DFT results

Compound  Symmetry  Case  Method  Remark  Result
Na2S2O7  P-1  (001) surface, ending in O over 2 O  r²SCAN  -  filled surface states above valence top 0.19 eV; tensile surface stress averaged over directions 0.5 N/m
RbS2Sb  P-1, no. 2  Cr_Sb defect, 2i site at (0.28, 0.99, 0.59), under the growth conditions most favorable for the defect  r2SCAN+rVV10 with HSE06 band edges  further charges may be stable  formation energy with Fermi level at valence band top (charge +3) 0.91 eV; formation energy with Fermi level at valence band top (charge +2) 0.79 eV; formation energy with Fermi level at valence band top (charge +1) 0.58 eV; formation energy with Fermi level at valence band top (charge 0) 1.16 eV; formation energy with Fermi level at valence band top (charge -1) 2.77 eV
Ge2Ru3SiZr3  P-62m, no. 189  (0001)-oriented surface, top layer Ru3Ge2, then Zr3Si  r²SCAN  -  work function 4.80 eV
PTi  P63/mmc, no. 194  (10-10)-oriented surface, top layer P (out of Ti2P), then 2 Ti (out of Ti2P) and 2 P  r²SCAN  -  tensile surface stress averaged over directions 0.9 N/m
Cd(H2PO3)2·H2O  P-1  -  r2SCAN+rVV10  -  exfoliation energy 33.3 meV/Å²; exfoliation energy 51 meV/atom; exfoliation energy without relaxing the layer 74.1 meV/Å²; layer ionisation energy 6.77 eV
AsGa4Sb3  I-42m, no. 121  Mg_Ga defect  HSE06  -  transition level above valence band (0/-1) 0.02 eV; transition level below conduction band (0/-1) 0.85 eV
AuLaZn3  Cmcm, no. 63  (001)-oriented surface, top layer LaAuZn, then 2 Zn  r²SCAN  -  work function 3.10 eV
O2SSc2  P63/mmc, no. 194  Zr_Sc defect  HSE06  -  transition level above valence band (+1/0) 3.05 eV; transition level below conduction band (+1/0) 0.13 eV
CaMg3SiN4  I41/a  Si on Mg's site, site 16f at 0.03 0.09 0.56  r2SCAN with HSE06 band edges  further charges may be stable  unpaired electrons (charge +2) 0.00; unpaired electrons (charge +1) 1; unpaired electrons (charge 0) 0.00
CaGa3LaS7  P21, no. 4  H_i defect, at the chemical potential limit most favorable to the defect  r2SCAN with HSE06 band edges  -  formation energy with Fermi level at valence band top (charge +1) -0.66 eV; formation energy with Fermi level at valence band top (charge -1) 3.22 eV
Cd4Te3S  Pmm2  V on Cd's site, site 1b at 0 0.5 0.06, in the growth that favours it most  r2SCAN+rVV10 with HSE06 band edges  -  formation energy with Fermi level in mid gap 1.48 eV
AgCuGa2Se4  I-4, no. 82  Se_i defect, at the chemical potential limit most favorable to the defect  r2SCAN with HSE06 band edges  -  formation energy with Fermi level at valence band top (charge +2) 1.75 eV; formation energy with Fermi level at valence band top (charge +1) 1.52 eV; formation energy with Fermi level at valence band top (charge 0) 1.79 eV; formation energy with Fermi level at valence band top (charge -1) 3.98 eV